DFT results

Formula  Space group  System  Method  Remark  Result
alpha-quartz SiO2  -  Tc_Si, overall spin moment 1 μB when the defect charge is +2, 2 μB when it is +1  DFT-HSE06  such values missed their lab check  Franck–Condon relaxation energy in charge state +2 after a vertical transition from charge state +1 1.10 eV; mean number of phonons emitted (Huang–Rhys factor) on relaxing in charge state +2 from the charge +1 geometry 24; effective harmonic phonon energy of the q = +2 potential energy curve in the +2/+1 configuration coordinate diagram 37 meV; Franck–Condon relaxation energy in charge state +1 after a vertical transition from charge state +2 1.22 eV; mean number of phonons emitted (Huang–Rhys factor) on relaxing in charge state +1 from the charge +2 geometry 24; effective harmonic phonon energy of the q = +1 potential energy curve in the +2/+1 configuration coordinate diagram 41 meV
gas-phase dissociative ionization e⁻ + CoH(iPr-amd) → CoH⁺ + iPr-amd + 2 e⁻  -  iPr-amd: N,N'-diisopropylacetamidinato  PBE0-D3(BJ)//ωB97X-D3(BJ)  not checked against measurements  minimum energy thermochemically required for the reaction at 0 K 11.52 eV
monoclinic HfO2  P21/c  La on Hf's site next to Ta on Hf's site, charge +1, spin 1/2, about C1 symmetry, nucleus: O with 2 Hf at 2.04 to 2.09 Å, 1 O at 2.09 Å and 1 La at 2.35 Å, with the most spin  r2SCAN on HSE06 geometries  in a test radical the isotropic part was over 25% off the all-electron value  ¹⁷O A_iso -77.7 MHz; ¹⁷O dipolar hyperfine coupling T (A∥ = a_iso + 2T) -75.0 MHz
a-GaZnO (Ga:Zn = 1:2)  -  Zn atom (with a share of the trapped electrons; neighbours O at 1.93, 2.03 and 2.35 Å; nearest metal Zn at 2.45 Å; 1.66 Å from the defect) at an O vacancy holding one H (charge -1; as H on metal; the missing O was bonded to 1 Ga and 3 Zn; nearest metals Zn at 1.7 Å, Ga at 1.9 Å, Zn at 1.9 Å, Zn at 2.0 Å and Zn at 3.5 Å)  LAK on r2SCAN geometries  such values missed their lab check; a learned potential made the glass; it may ionize in a larger cell; metals trap two of the electrons, and in HSE06 such forms are almost never as stable as charge +1  zinc-67 quadrupolar coupling C_Q 31.7 MHz; electric-field-gradient (EFG) asymmetry η 0.43
chlorine interstitial (Cl_i) in amorphous Ga-Zn oxide with Ga:Zn = 2:1  -  at a site where it relaxes in charge state -1 to a chloride ion with Cl–Zn bond lengths of 2.28, 2.71 and 2.82 Å, Fermi level at the CBM, relative to ½Cl2  HISS  a learned potential made the glass; not checked against measurements; one site in one model  formation energy of the defect in the -1 charge state -1.93 eV
N substituting for O near the a-Al2O3/a-InGa3Zn2O8 interface  -  within non-crystalline InGa3Zn2O8, 2.5 Å from interface no. 1  DFT-HSE06  one site in one model; shallow levels aren't counted; includes a wider rearrangement of the stack; a more oxidized form may be more stable  stable charge state at the VBM of amorphous InGa3Zn2O8 5 e; q(EF = E_CBM), a-InGa3Zn2O8 -1 e
a-In–Ga–Zn–O with cation ratio In:Ga:Zn = 4:1:1  -  O atom (bonded to 3 In; 3.76 Å from the defect) at an O vacancy with one H 2.6 Å away (charge -1; as H on metal; the missing O was bonded to 3 In and 1 Zn; the metals nearest to the vacant site are Ga at 1.7 Å, In at 1.7 Å, In at 2.5 Å, In at 2.9 Å and Zn at 3.2 Å)  LAK on r2SCAN geometries  such values missed their lab check; a learned potential made the glass; metals trap two of the electrons, and in HSE06 such forms are almost never as stable as charge +1  ¹⁷O QCC (C_Q) 5.46 MHz
monoclinic ZrO2  P21/c  Ga on Zr's site next to Ge on Zr's site, charge 0, spin 1/2, about C1 symmetry, nucleus: Zr with 7 O at 2.04 to 2.37 Å, 4.83 Å from the atom with the most spin  DD-PBE0 on HSE06 geometries  a lower, rearranged state exists  CQ(⁹¹Zr) -34.0 MHz; Voronoi atomic spin population ρ 0.000 electrons